Calculated properties

According to DFT-HSE06, the (001) surface of CsTiTe2 (C2/c) (8.8 Å film) has a surface energy of 0.42 J/m².